formula & space group & method & ΔH_mix relative to In₂Ga₃As₅ (C2) and In₂Ga₃N₅ (C2) [meV/atom] \\
\hline
In2Ga3As3N2 & C2 & r2SCAN & 129.4 \\